First-principles data

Q: What does LC-ωPBE-D3(BJ)/SMD//B3LYP-D4 give for the aqueous cleavage of the Si-O bond of Si(OH)3-OSiH3 (a cluster model of SiO2) by water (helped by NH4⁺) (3 additional explicit water molecules, 1 M etchant, associative pathway, not the lowest path found) (remark: this method missed its lab check)?
A: The Gibbs energy barrier at 25 °C (largest rise from the reactants or any minimum reached first) is 84.4 kJ/mol.

Task: estimate the LC-ωPBE-D3(BJ)/SMD//B3LYP-D4 result for wet-chemical Si-Si bond oxidation by aqueous peracetic acid in a Si(SiH3)2F-SiH3 cluster representing silicon (3 extra explicit H2O, [etchant] = 1 M, multistep oxidation pathway) (remark: this method missed its lab check).
Answer: Gibbs energy barrier at 25 °C (largest rise from the reactants or any minimum reached first) 97.7 kJ/mol and log10 of the Eyring rate per bond in s⁻¹ (25 °C, 1 mol/L of etchant) -4.3

Task: estimate the r2SCAN-D4/SMD//B3LYP-D4 result for the aqueous cleavage of the Si-Si bond of Si(SiH3)(PH2)(OH)-SiH3 (a cluster model of silicon with phosphorus) by water (in neat water with 3 additional explicit waters, associative route) (remark: this method missed its lab check).
Answer: Gibbs energy barrier at 25 °C (largest rise from the reactants or any minimum reached first) 104.0 kJ/mol and log10 of the Eyring rate per bond in s⁻¹ (25 °C, in pure water) -5.4

Q: What does LC-ωPBE-D3(BJ)/SMD//B3LYP-D4 give for the reaction of H3PO4 with Sn(OH)3–OSn(OH)3 (model compound for SnO2) that cleaves the Sn–O linkage in aqueous solution (+3 explicit H₂O, c(etchant) = 1 mol/L, metal first coordinates the entering group, alternative to the most favorable path found) (remark: this method missed its lab check; the metal has fewer neighbors than in many solids, so may react far more easily than its film; the metal may hold too few waters; ωB97M-V's barriers on metals are below measured ones; forms with a further bridge, which can be much lower, were left out)?
A: The Gibbs energy barrier at 25 °C (largest rise from the reactants or any minimum reached first) is 44.5 kJ/mol.

Q: What does ωB97M-V/C-PCM//B3LYP-D4 give for the aqueous oxidation of the Si-H bond of Si(OSiH3)(SiH3)(OH)-H (a cluster model of silicon with oxygen) by H2O2 (3 extra explicit H2O, [etchant] = 1 M, multistep oxidation pathway) (remark: this method missed its lab check)?
A: The Gibbs energy barrier at 25 °C (largest rise from the reactants or any minimum reached first) is 122.4 kJ/mol and the log10 of the Eyring rate per bond in s⁻¹ (25 °C, 1 mol/L of etchant) is -8.6.

Q: What does LC-ωPBE-D3(BJ)/SMD//B3LYP-D4 give for NH3-induced Si–O bond scission in Si(CH3)3–OSiH3 (low-k OSG cluster model) in water (3 additional explicit water molecules, 1 M etchant, associative mechanism) (remark: this method missed its lab check)?
A: The Gibbs energy barrier at 25 °C (largest rise from the reactants or any minimum reached first) is 111.4 kJ/mol and the log10 of the Eyring rate per bond in s⁻¹ (25 °C, 1 mol/L of etchant) is -6.7.

Q: What does PBE0-D3(BJ)/SMD//B3LYP-D4 give for Ge-H cleavage in Ge(GeH3)3-H by F⁻ (Ge cluster model, aqueous) (3 extra explicit H2O, [etchant] = 1 M, direct route, no adduct) (remark: this method missed its lab check; ωB97M-V's barriers for Ge and SiGe are far above those from measured etch rates)?
A: The Gibbs energy barrier at 25 °C (largest rise from the reactants or any minimum reached first) is 169.3 kJ/mol and the log10 of the Eyring rate per bond in s⁻¹ (25 °C, 1 mol/L of etchant) is -16.9.

Q: What does PBE0-D3(BJ)/SMD//B3LYP-D4 give for aqueous-phase scission of the silicon–germanium bond in Si(GeH3)2(OH)-GeH3 (a molecular model for SiGe) by the HF2⁻ ion (3 additional explicit water molecules, 1 M etchant, associative mechanism) (remark: this method missed its lab check; ωB97M-V's barriers for Ge and SiGe are far above those from measured etch rates)?
A: The Gibbs energy barrier at 25 °C (largest rise from the reactants or any minimum reached first) is 67.3 kJ/mol and the log10 of the Eyring rate per bond in s⁻¹ (25 °C, 1 mol/L of etchant) is 1.0.

Task: estimate the PBE0-D3(BJ)/SMD//B3LYP-D4 result for aqueous-phase Si–O bond cleavage by H2O in a Si(CH3)(OH)2-OSi(OH)3 cluster model of low-k organosilicate glass (in neat water with 3 additional explicit waters, associative route) (remark: this method missed its lab check).
Answer: Gibbs energy barrier at 25 °C (largest rise from the reactants or any minimum reached first) 99.4 kJ/mol and log10 of the Eyring rate per bond in s⁻¹ (25 °C, in pure water) -4.6

Task: estimate the PBE0-D3(BJ)/SMD//B3LYP-D4 result for Si-O bond breaking (Sn silicate cluster: Si(OH)3-OSn(OH)3, etchant: HF + H3O⁺, solvent: water) (associative mechanism, 3 additional explicit waters, preformed etchant complex at 1 mol/L) (remark: this method missed its lab check; the metal has fewer neighbors than in many solids, so may react far more easily than its film; the metal may hold too few waters; forms with a further bridge, which can be much lower, were left out).
Answer: Gibbs energy barrier at 25 °C (largest rise from the reactants or any minimum reached first) 49.3 kJ/mol and log10 of the Eyring rate per bond in s⁻¹ (25 °C, 1 mol/L of preassociated etchant) 4.1

Q: What does PBE0-D3(BJ)/SMD//B3LYP-D4 give for the aqueous Si(OSiH3)2F-OSiH3 + HF + H3O⁺ reaction (Si–O cleavage, SiO2 cluster model) (associative mechanism, 3 additional explicit waters, preformed etchant complex at 1 mol/L) (remark: this method missed its lab check)?
A: The Gibbs energy barrier at 25 °C (largest rise from the reactants or any minimum reached first) is 71.8 kJ/mol and the log10 of the Eyring rate per bond in s⁻¹ (25 °C, 1 mol/L of preassociated etchant) is 0.2.

Task: estimate the LC-ωPBE-D3(BJ)/SMD//B3LYP-D4 result for Si–N bond cleavage by aqueous H2F3⁻ in the silicon nitride cluster model Si(OH)3-NH2 (3 additional explicit water molecules, 1 M etchant, associative mechanism) (remark: this method missed its lab check; ωB97M-V's Si-N barriers are far below those from measured etch rates).
Answer: Gibbs energy barrier at 25 °C (largest rise from the reactants or any minimum reached first) 23.9 kJ/mol and log10 of the Eyring rate per bond in s⁻¹ (25 °C, 1 mol/L of etchant) 8.6

Q: What does ωB97M-V/C-PCM//B3LYP-D4 give for aqueous-phase scission of the silicon–oxygen bond in Si(OH)F2-OSiH3 (a molecular model for SiO2) by the HF2⁻ ion (2 additional explicit water molecules, 1 M etchant, associative pathway, not the lowest path found) (remark: this method missed its lab check)?
A: The Gibbs energy barrier at 25 °C (largest rise from the reactants or any minimum reached first) is 43.6 kJ/mol.

Task: estimate the ωB97M-V/C-PCM//B3LYP-D4 result for aqueous-phase silicon–oxygen bond scission by HF2⁻ in silicon oxynitride modeled as the Si(NHSiH3)(OSiH3)(OH)-OSiH3 cluster (3 additional explicit water molecules, 1 M etchant, associative mechanism) (remark: this method missed its lab check).
Answer: Gibbs energy barrier at 25 °C (largest rise from the reactants or any minimum reached first) 49.7 kJ/mol and log10 of the Eyring rate per bond in s⁻¹ (25 °C, 1 mol/L of etchant) 4.1

Task: estimate the LC-ωPBE-D3(BJ)/SMD//B3LYP-D4 result for Si–H bond rupture in aqueous medium with F⁻ as the etching species (SiGe represented by the cluster Si(GeH3)2F–H) (3 additional explicit water molecules, 1 M etchant, associative mechanism) (remark: this method missed its lab check).
Answer: Gibbs energy barrier at 25 °C (largest rise from the reactants or any minimum reached first) 104.7 kJ/mol and log10 of the Eyring rate per bond in s⁻¹ (25 °C, 1 mol/L of etchant) -5.6

Task: estimate the LC-ωPBE-D3(BJ)/SMD//B3LYP-D4 result for the aqueous cleavage of the Si-O bond of Si(OH)3-OSi(OH)3 (a cluster model of SiO2) by acid hydrolysis with H3O⁺ (4 further explicit waters, etchant at 1 mol/L, an alternative to the lowest path found, associative path) (remark: this method missed its lab check; probably too high, as the hydronium must stay beside the bond).
Answer: Gibbs energy barrier at 25 °C (largest rise from the reactants or any minimum reached first) 85.1 kJ/mol

Task: estimate the r2SCAN-D4/SMD//B3LYP-D4 result for H3O⁺-mediated Si–N bond hydrolysis in Si(OH)3–NHBH2 (SiBN cluster model) in aqueous solution (3 additional explicit water molecules, 1 M etchant, associative mechanism) (remark: this method missed its lab check; probably too high, as the hydronium must stay beside the bond; ωB97M-V's Si-N barriers are far below those from measured etch rates).
Answer: Gibbs energy barrier at 25 °C (largest rise from the reactants or any minimum reached first) 92.6 kJ/mol and log10 of the Eyring rate per bond in s⁻¹ (25 °C, 1 mol/L of etchant) -3.4

Q: What does ωB97M-V/SMD//B3LYP-D4 give for the Ge–O bond-breaking reaction with two HF in aqueous etching of GeO2, modeled by the Ge(OH)3-OGe(OH)3 cluster (associative mechanism, 3 additional explicit waters, preformed etchant complex at 1 mol/L) (remark: this method missed its lab check)?
A: The Gibbs energy barrier at 25 °C (largest rise from the reactants or any minimum reached first) is 35.3 kJ/mol and the log10 of the Eyring rate per bond in s⁻¹ (25 °C, 1 mol/L of preassociated etchant) is 6.6.

Task: estimate the ωB97M-V/SMD//B3LYP-D4 result for the aqueous cleavage of the Si-O bond of SiF3-OSO2OH (a cluster model of SiO2 in sulfuric acid) by water (helped by H3PO4) (3 additional explicit water molecules, 1 M etchant, associative mechanism) (remark: this method missed its lab check; a lower path may exist).
Answer: Gibbs energy barrier at 25 °C (largest rise from the reactants or any minimum reached first, even off the path) 29.9 kJ/mol and log10 of the Eyring rate per bond in s⁻¹ (25 °C, 1 mol/L of etchant) 7.6

Q: What does LC-ωPBE-D3(BJ)/SMD//B3LYP-D4 give for F⁻ attack on an In(OH)2(H2O)-NHIn(OH)2(H2O) cluster representing InN with In–N bond rupture in aqueous medium (3 added explicit waters, c(etchant) = 1 mol/L, via initial addition of the new group to the metal) (remark: this method missed its lab check; the metal has fewer neighbors than in many solids, so may react far more easily than its film; the metal may hold too few waters; ωB97M-V's barriers on metals are below measured ones; forms with a further bridge, which can be much lower, were left out)?
A: The Gibbs energy barrier at 25 °C (largest rise from the reactants or any minimum reached first) is 72.6 kJ/mol and the log10 of the Eyring rate per bond in s⁻¹ (25 °C, 1 mol/L of etchant) is 0.1.

Q: What does ωB97M-V/C-PCM//B3LYP-D4 give for the aqueous cleavage of the Sn-O bond of Sn(OH)3-OSn(OH)2CH3 (a cluster model of a tin-oxo resist) by OH⁻ (3 further explicit waters, etchant at 1 mol/L, hydrolysis) (remark: this method missed its lab check; the metal has fewer neighbors than in many solids, so may react far more easily than its film; the metal may hold too few waters; ωB97M-V's barriers on metals are below measured ones; forms with a further bridge, which can be much lower, were left out)?
A: The Gibbs energy barrier at 25 °C (largest rise from the reactants or any minimum reached first) is 25.8 kJ/mol and the log10 of the Eyring rate per bond in s⁻¹ (25 °C, 1 mol/L of etchant) is 8.3.

Q: What does PBE0-D3(BJ)/SMD//B3LYP-D4 give for aqueous-phase scission of the scandium–nitrogen bond in Sc(OH)2(H2O)-NHSc(OH)2(H2O) (a molecular model for ScN) by the OH⁻ ion (extra explicit H2O: 3, etchant: 1 mol/L, reaction type: hydrolysis) (remark: this method missed its lab check; the metal has fewer neighbors than in many solids, so may react far more easily than its film; the metal may hold too few waters; ωB97M-V's barriers on metals are below measured ones; forms with a further bridge, which can be much lower, were left out)?
A: The Gibbs energy barrier at 25 °C (largest rise from the reactants or any minimum reached first) is 34.9 kJ/mol and the log10 of the Eyring rate per bond in s⁻¹ (25 °C, 1 mol/L of etchant) is 6.7.

Task: estimate the PBE0-D3(BJ)/SMD//B3LYP-D4 result for the aqueous cleavage of the Si-O bond of SiF3-OSi(OH)F2 (a cluster model of SiO2) by HF with H3O⁺ (3 further explicit waters, etchant at 1 mol/L, its parts already together, an alternative to the lowest path found, associative path) (remark: this method missed its lab check).
Answer: Gibbs energy barrier at 25 °C (largest rise from the reactants or any minimum reached first) 43.0 kJ/mol

Task: estimate the ωB97M-V/C-PCM//B3LYP-D4 result for the reaction of H3PO4 with Al(OH)2(H2O)–OAl(OH)2(H2O) (model compound for Al2O3) that cleaves the Al–O linkage in aqueous solution (3 added explicit waters, c(etchant) = 1 mol/L, via initial addition of the new group to the metal) (remark: this method missed its lab check; the metal has fewer neighbors than in many solids, so may react far more easily than its film; the metal may hold too few waters; ωB97M-V's barriers on metals are below measured ones; forms with a further bridge, which can be much lower, were left out).
Answer: Gibbs energy barrier at 25 °C (largest rise from the reactants or any minimum reached first) 66.5 kJ/mol and log10 of the Eyring rate per bond in s⁻¹ (25 °C, 1 mol/L of etchant) 1.1